First-principles data

TM run on CePtIn (P-62m) finished: density of states within about 0.2 eV of the Fermi level = 2.051 states/eV per atom
DFT-PBEsol run on lanthanum palladium antimonide (LaPd2Sb2) (P4/nmm), (1 0 0) face, 9.3 Å film finished: density of states within about 0.2 eV of the Fermi level = 0.541 states/eV per atom
rev-vdW-DF2 run on BN2Sc (C2/m), (0 0 1) face, 9.8 Å film finished: density of states within about 0.2 eV of the Fermi level = 0.115 states/eV per atom
HSEsol run on intermetallic TiTa2Ru4Al (P4/mmm), (1 1 0) face, 10.9 Å film finished: density of states within about 0.2 eV of the Fermi level = 0.335 states/eV per atom